Simulation summary

formula, symmetry, method, result
rhombohedral Ba6PtAu2Zn, "R3, #146", r²SCAN, bare plasma frequency ωpl 1.71 eV; rms band velocity at the Fermi level 2.77 ×10⁵ m/s; interconnect figure of merit ρλ 49.1 ×10⁻¹⁶ Ω m²; lowest Drude plasma frequency 1.59 eV; largest principal value of ωp 1.93 eV; ρλ product along the best axis 40.4 ×10⁻¹⁶ Ω m²
cubic TaRuRhCu, "F-43m, #216", r²SCAN, bare plasma frequency ωpl 4.67 eV; rms band velocity at the Fermi level 3.40 ×10⁵ m/s; interconnect figure of merit ρλ 9.21 ×10⁻¹⁶ Ω m²
Y2Sc6Zr, P6/mmm, r²SCAN, bare plasma frequency ωpl 2.10 eV; rms band velocity at the Fermi level 1.90 ×10⁵ m/s; interconnect figure of merit ρλ 22.6 ×10⁻¹⁶ Ω m²; lowest Drude plasma frequency 1.31 eV; largest principal value of ωp 3.14 eV; ρλ product along the best axis 10.7 ×10⁻¹⁶ Ω m²
monoclinic NiCu, "C2/m, #12", r²SCAN, bare plasma frequency ωpl 4.56 eV; rms band velocity at the Fermi level 3.91 ×10⁵ m/s; interconnect figure of merit ρλ 9.81 ×10⁻¹⁶ Ω m²; lowest Drude plasma frequency 3.82 eV; largest principal value of ωp 5.21 eV; ρλ product along the best axis 7.14 ×10⁻¹⁶ Ω m²
rhombohedral Hf4C3P, "R-3m, #166", r²SCAN, bare plasma frequency ωpl 4.19 eV; rms band velocity at the Fermi level 8.37 ×10⁵ m/s; interconnect figure of merit ρλ 23.6 ×10⁻¹⁶ Ω m²; lowest Drude plasma frequency 1.73 eV; largest principal value of ωp 4.98 eV; ρλ product along the best axis 16.8 ×10⁻¹⁶ Ω m²
tetragonal Sc2MgAu, "P4/mmm, #123", r²SCAN, bare plasma frequency ωpl 4.24 eV; rms band velocity at the Fermi level 4.33 ×10⁵ m/s; interconnect figure of merit ρλ 13.0 ×10⁻¹⁶ Ω m²; lowest Drude plasma frequency 3.35 eV; largest principal value of ωp 4.62 eV; ρλ product along the best axis 10.8 ×10⁻¹⁶ Ω m²
tetragonal Dy2InGe2, "P4/mbm, #127", r²SCAN, bare plasma frequency ωpl 3.74 eV; rms band velocity at the Fermi level 5.37 ×10⁵ m/s; interconnect figure of merit ρλ 19.6 ×10⁻¹⁶ Ω m²; lowest Drude plasma frequency 3.60 eV; largest principal value of ωp 4.01 eV; ρλ product along the best axis 16.4 ×10⁻¹⁶ Ω m²
Ca6RuSb2, P-62m, r2SCAN+rVV10, bare plasma frequency ωpl 1.02 eV; rms band velocity at the Fermi level 1.90 ×10⁵ m/s; interconnect figure of merit ρλ 113 ×10⁻¹⁶ Ω m²; lowest Drude plasma frequency 0.67 eV; largest principal value of ωp 1.49 eV; ρλ product along the best axis 61.0 ×10⁻¹⁶ Ω m²
orthorhombic La3Mg2Ag, "Cmmm, #65", r²SCAN, bare plasma frequency ωpl 2.78 eV; rms band velocity at the Fermi level 3.52 ×10⁵ m/s; interconnect figure of merit ρλ 25.3 ×10⁻¹⁶ Ω m²; lowest Drude plasma frequency 2.62 eV; largest principal value of ωp 2.97 eV; ρλ product along the best axis 23.3 ×10⁻¹⁶ Ω m²
monoclinic K2TlTeS, "P2_1/m, #11", r2SCAN+rVV10, bare plasma frequency ωpl 2.77 eV; rms band velocity at the Fermi level 9.08 ×10⁵ m/s; interconnect figure of merit ρλ 58.1 ×10⁻¹⁶ Ω m²; lowest Drude plasma frequency 0.12 eV; largest principal value of ωp 4.80 eV; ρλ product along the best axis 19.4 ×10⁻¹⁶ Ω m²
tetragonal MgZr6Zn, "P4/mmm, #123", r²SCAN, bare plasma frequency ωpl 2.81 eV; rms band velocity at the Fermi level 2.91 ×10⁵ m/s; interconnect figure of merit ρλ 19.7 ×10⁻¹⁶ Ω m²; lowest Drude plasma frequency 2.80 eV; largest principal value of ωp 2.84 eV; ρλ product along the best axis 19.5 ×10⁻¹⁶ Ω m²
orthorhombic Ca2ZnSi3, "Fmmm, #69", r²SCAN, bare plasma frequency ωpl 3.62 eV; rms band velocity at the Fermi level 5.68 ×10⁵ m/s; interconnect figure of merit ρλ 22.5 ×10⁻¹⁶ Ω m²; lowest Drude plasma frequency 2.35 eV; largest principal value of ωp 4.31 eV; ρλ product along the best axis 16.9 ×10⁻¹⁶ Ω m²
Ce3Al2I2, C2/m, r2SCAN+rVV10, bare plasma frequency ωpl 1.29 eV; rms band velocity at the Fermi level 2.04 ×10⁵ m/s; interconnect figure of merit ρλ 67.7 ×10⁻¹⁶ Ω m²; lowest Drude plasma frequency 0.71 eV; largest principal value of ωp 1.91 eV; ρλ product along the best axis 32.8 ×10⁻¹⁶ Ω m²
hexagonal Ti6RhSn2, "P-62m, #189", r²SCAN, bare plasma frequency ωpl 3.53 eV; rms band velocity at the Fermi level 3.20 ×10⁵ m/s; interconnect figure of merit ρλ 13.1 ×10⁻¹⁶ Ω m²; lowest Drude plasma frequency 1.54 eV; largest principal value of ωp 5.71 eV; ρλ product along the best axis 5.19 ×10⁻¹⁶ Ω m²
orthorhombic ReIr2, "Cmcm, #63", r²SCAN, bare plasma frequency ωpl 5.93 eV; rms band velocity at the Fermi level 6.15 ×10⁵ m/s; interconnect figure of merit ρλ 9.17 ×10⁻¹⁶ Ω m²; lowest Drude plasma frequency 3.97 eV; largest principal value of ωp 7.53 eV; ρλ product along the best axis 6.12 ×10⁻¹⁶ Ω m²
Pt3In, I4/mmm, r²SCAN, bare plasma frequency ωpl 2.67 eV; rms band velocity at the Fermi level 2.43 ×10⁵ m/s; interconnect figure of merit ρλ 22.4 ×10⁻¹⁶ Ω m²; lowest Drude plasma frequency 2.51 eV; largest principal value of ωp 2.75 eV; ρλ product along the best axis 19.7 ×10⁻¹⁶ Ω m²
BaLa5In6, P2/m, r²SCAN, bare plasma frequency ωpl 2.48 eV; rms band velocity at the Fermi level 3.19 ×10⁵ m/s; interconnect figure of merit ρλ 29.6 ×10⁻¹⁶ Ω m²; lowest Drude plasma frequency 2.17 eV; largest principal value of ωp 2.70 eV; ρλ product along the best axis 23.8 ×10⁻¹⁶ Ω m²
Y5Rh2Ge, I4/mcm, r²SCAN, bare plasma frequency ωpl 2.37 eV; rms band velocity at the Fermi level 2.40 ×10⁵ m/s; interconnect figure of merit ρλ 22.9 ×10⁻¹⁶ Ω m²; lowest Drude plasma frequency 2.26 eV; largest principal value of ωp 2.59 eV; ρλ product along the best axis 19.0 ×10⁻¹⁶ Ω m²
Pd15P2, R-3, r²SCAN, bare plasma frequency ωpl 3.05 eV; rms band velocity at the Fermi level 3.97 ×10⁵ m/s; interconnect figure of merit ρλ 22.6 ×10⁻¹⁶ Ω m²; lowest Drude plasma frequency 2.96 eV; largest principal value of ωp 3.09 eV; ρλ product along the best axis 22.2 ×10⁻¹⁶ Ω m²
AgTeSe, R3m, r2SCAN+rVV10, bare plasma frequency ωpl 4.58 eV; rms band velocity at the Fermi level 6.92 ×10⁵ m/s; interconnect figure of merit ρλ 16.8 ×10⁻¹⁶ Ω m²; lowest Drude plasma frequency 4.57 eV; largest principal value of ωp 4.61 eV; ρλ product along the best axis 15.7 ×10⁻¹⁶ Ω m²
tetragonal MgCuAu2, "P4/mmm, #123", r²SCAN, bare plasma frequency ωpl 7.86 eV; rms band velocity at the Fermi level 11.9 ×10⁵ m/s; interconnect figure of merit ρλ 9.91 ×10⁻¹⁶ Ω m²; lowest Drude plasma frequency 7.70 eV; largest principal value of ωp 8.18 eV; ρλ product along the best axis 9.40 ×10⁻¹⁶ Ω m²
orthorhombic Y3Sb2Se, "Immm, #71", r2SCAN+rVV10, bare plasma frequency ωpl 3.87 eV; rms band velocity at the Fermi level 7.54 ×10⁵ m/s; interconnect figure of merit ρλ 25.1 ×10⁻¹⁶ Ω m²; lowest Drude plasma frequency 3.65 eV; largest principal value of ωp 4.09 eV; ρλ product along the best axis 23.2 ×10⁻¹⁶ Ω m²
rhombohedral Y2ZrCo9, "R-3m, #166", r²SCAN, bare plasma frequency ωpl 3.06 eV; rms band velocity at the Fermi level 2.11 ×10⁵ m/s; interconnect figure of merit ρλ 14.8 ×10⁻¹⁶ Ω m²; lowest Drude plasma frequency 2.76 eV; largest principal value of ωp 3.58 eV; ρλ product along the best axis 12.6 ×10⁻¹⁶ Ω m²
orthorhombic MgRuIn2, "Cmcm, #63", r²SCAN, bare plasma frequency ωpl 2.60 eV; rms band velocity at the Fermi level 4.43 ×10⁵ m/s; interconnect figure of merit ρλ 35.4 ×10⁻¹⁶ Ω m²; lowest Drude plasma frequency 1.99 eV; largest principal value of ωp 3.36 eV; ρλ product along the best axis 22.5 ×10⁻¹⁶ Ω m²